First-principles data

r2SCAN+rVV10 run on monolayer WSSe (Se side down) on NbSe2 finished: ideal work of separation (unrelaxed) = 0.311 J m⁻², interlayer distance = 3.436 Å, contact work function = 5.750 eV, vacuum level shift on adding the 2D layer = 0.200 eV
r2SCAN+rVV10 run on Cmcm scandium monosilicide (010)/P-3m1 lanthanum oxide (01-11) interface finished: shortest nearest-neighbor distance across the interface = 2.06 Å, interfacial dipole = 1.37 eV
r²SCAN run on Mo3Si on Cd2SeTe(001) finished: interfacial energy per unit area (γ_int) = 1.63 J m⁻²
r²SCAN run on PtGe2 on AlGaN2(0001) finished: interfacial energy per unit area (γ_int) = 1.37 J m⁻²